Calculated properties

Q: What does r2SCAN+U give for Mn2VO6 in P42/mnm (remark: not an altermagnet)?
A: The transport spin polarization for the optimal current direction is 0.00 %, the maximal altermagnetic spin-splitting energy is 0.00 eV and the avg. altermagnetic splitting ΔE_avg is 0.000 eV.

Task: estimate the r2SCAN meta-GGA result for Fe2CN in P-42m (remark: not an altermagnet).
Answer: transport spin polarization for the optimal current direction 0.00 %, maximal altermagnetic spin-splitting energy 0.00 eV and avg. altermagnetic splitting ΔE_avg 0.000 eV